ZrSnO₄ [Pmma]
functional: DFT-PBEsol
V/N: 12.5 Å^3/atom

Sr₂AlBiO₆ [P2₁/c], neutral oxygen monovacancy (V_O) (site 2 of 3), 40-atom cell, from the pure elements
functional: DFT-r2SCAN
defect formation energy: 2.11 eV

ilmenite NiTiO₃ [R-3], manganese on the titanium site (Mn_Ti), 7.14% Mn
functional: HISS
remark: not the ground state
theoretical widest band gap in the vicinity of the Fermi level: 4.356 eV
theoretical energy separation between the highest filled and lowest empty states: 4.356 eV
net μ_spin per cell: 31 μ_B
highest spin moment of any atom: 2.828 μ_B

Cu2HgSiS3Se [Cm], (010) surface, 15.5 Å film
functional: HSE12s+SOC
E_vac − E_CBM: 4.52 eV